Computed values

compound; space group; method; result; observed
(001)-oriented MgCdTe₂ surface; No. 115; HSE06, as a correction to r2SCAN+rVV10; "IP (HSE06, most stable facet) 5.95 eV; electron affinity (EA) from the HSE06 hybrid functional 3.99 eV"; -
(101̄1)-oriented Rh₂HfSn surface; No. 194; DFT (r2SCAN); workfunction 3.9 eV; -
BiAuCl₄; No. 91; hybrid DFT (HSE06); theoretical band gap 3.6 eV; -
Ba2BiNbO6; R-3; hybrid DFT (HSE06); net magnetic moment μ 0.0 μ_B/atom; -
Zr₁₅WN₁₆; No. 229; DFT (r2SCAN); atomic volume 12 Å3/atom; -
CdZnSn₂O₆; No. 148; the study of doping limits (r2SCAN, against HSE06's band edges); "p-type doping limit relative to the valence band maximum 2.02 eV; n-type doping limit (E_CBM − EF) -1.01 eV"; -
W₂NiPt₃; No. 59; DFT (r2SCAN); "mass per unit volume 19.31 g cm⁻³; formation energy ΔEcp relative to the most competing phases 33 meV/atom; cohesive energy Ec 6.52 eV atom⁻¹; N(EF) 0.54 per eV per atom"; -
Sr₃W₂O₉; No. 15; DFT (r2SCAN); "G 63 GPa; elastic modulus (E) 158 GPa"; -
α-GaGeTe; -; hybrid DFT (HSE06); "theoretical lowest direct bandgap 0.90 eV; theoretical E_gap with SO coupling 0.81 eV"; -
LiBaSr2CuSc2O5Te2; I-4m2; DFT (r2SCAN); "mass per unit volume 5.40 g cm⁻³; formation energy ΔEcp relative to the most competing phases 39 meV/atom; cohesive energy Ec 5.40 eV atom⁻¹"; -
α-P₄S₄; No. 15; r2SCAN+rVV10; E_f -0.2 eV atom⁻¹; P4S4 (phase not stated): formation enthalpy -170.5 kJ/mol (298 K)
Ta₄H₃; No. 220; r2SCAN+rVV10; "G 62 GPa; elastic modulus (E) 170 GPa"; -
LiFeIr₂; No. 225; DFT (r2SCAN); net magnetic moment μ 0.0 μ_B/atom; -
Nb₂Ag₂Hg₇Pb₅S₄; No. 6; DFT (r2SCAN); atomic volume 25 Å3/atom; -
InAlP₂; No. 8; HSE06 with spin-orbit coupling where it matters, at 300 K; m*_DOS,h (HSE06) 0.70 m₀; -
(100)-oriented BiSn₅Se₆ surface; No. 2; rev-vdW-DF2; surface energy 0.3 J m-2; -